Simulation summary

DFT (r2SCAN) gives Sr2Pt3CuSi4 (P-4m2) a lightness (L*) of 82, a CIELAB a* (+ red, − green) of 0.00, a CIELAB b* of 13 and a chroma in the CIE L*a*b* colour space of 13.

DFT (r2SCAN) predicts that Fe5ZnAl2 (I4/mmm) has a lightness (L*) of 77, a CIELAB a* (+ red, − green) of 1, a CIELAB b* of 2 and a chroma in the CIE L*a*b* colour space of 2.

DFT (r2SCAN) predicts that Zr2VZn (#123) has a lightness (L*) of 75, a CIELAB a* (+ red, − green) of 1, a CIELAB b* of 1 and a chroma in the CIE L*a*b* colour space of 1.

DFT (r2SCAN) predicts that V2Os2Al (I4/mmm) has a lightness (L*) of 81, a CIELAB a* (+ red, − green) of -2, a CIELAB b* of -2 and a chroma in the CIE L*a*b* colour space of 3.

DFT (r2SCAN) gives Ca2MgZn3In4 (#115) a lightness (L*) of 81, a CIELAB a* (+ red, − green) of 1, a CIELAB b* of -1 and a chroma in the CIE L*a*b* colour space of 1.

DFT (r2SCAN) predicts that NiIr5S8 (#216) has a lightness (L*) of 66, a CIELAB a* (+ red, − green) of 1, a CIELAB b* of -11 and a chroma in the CIE L*a*b* colour space of 11.

DFT (r2SCAN) gives Mg17In12 (#217) a lightness (L*) of 94, a CIELAB a* (+ red, − green) of 0.00, a CIELAB b* of 0.00 and a chroma in the CIE L*a*b* colour space of 1.

DFT (r2SCAN) predicts that LaPd2Si2 (#129) has a lightness (L*) of 74, a CIELAB a* (+ red, − green) of 3, a CIELAB b* of 3 and a chroma in the CIE L*a*b* colour space of 4.